With r2SCAN+rVV10, we obtain for Ti4Ni4In2BiSb (I-4, no. 82) a volume of 17 Å³ per atom.